Calculated properties

An S atom (bonded to 2 C, and to Ru of the surface) of intact adsorbed thiophene on bare (0001)-oriented ruthenium surface (0.99 nm⁻² coverage) was studied in r2SCAN+rVV10 (remark: at best metastable, as a reacted form is lower), where its minimum bond distance r_min(S–C) equals 1.80 angstrom, its longest S–C bond equals 1.81 angstrom, its d(S–Ru_surf) equals 2.35 angstrom and its height above the topmost non-hydrogen atom of the adsorbate-free surface equals 2.3 angstrom.